Sc5GeS4 (I4/m) / PBEsol / formation energy from the elements: -1.81 eV/atom
ZnCd2In3P3Se3 (Cm) / HSE06 / formation energy from the elements: -0.54 eV/atom